DFT results

Compound  Space group  Case  Method  Energy relative to the unstrained cell [meV/atom]  Mean in-plane stress, positive in tension [GPa]
Ba2TiTaO6  P4/mmm, no. 123  +2% biaxial strain in the (100) plane, other dimensions held  PET-OMat-S (machine-learned potential)  11.50  6.333
MnCoSn2O6  R3, no. 146  -2.4% biaxial strain in the (0001) plane  MACE-MPA-0 (machine-learned potential)  12.57  -6.886